Calculated properties

With r²SCAN+rVV10, we obtain for monoclinic WIrSe4 in Cm an electron mass within layers of 1.5 m_e, an electron density of states mass of 6.8 m_e, an effective density of conduction states at 300 K of 4.4e+20 per cm³, a distance to the next conduction band of its spin of 0.03 eV, a hole mass of 1.3 m_e and a hole mass within layers of 0.97 m_e.

With r²SCAN, we obtain for orthorhombic Al4CaO7 in Pmn21 (remark: elastically unstable) an elastic constant (C44) of -3.6 GPa, an elastic constant (C55) of 9.4 GPa and an elastic constant (C66) of 16.4 GPa.

With r²SCAN, we obtain for orthorhombic GaZrGe in Cmcm an electrons per atom (filled shells, Ge 4s) of 1.4, a band centre from the Fermi level (filled shells, Ge 4s) of -8.67 eV, an electrons per atom (filled shells, Ge 4p) of 2.7 and a band centre from the Fermi level (filled shells, Ge 4p) of -3.17 eV.

With r²SCAN, we obtain for tetragonal Ga4Pd3Ca2Si in P-4m2 a volume of 18.6 Å³ per atom.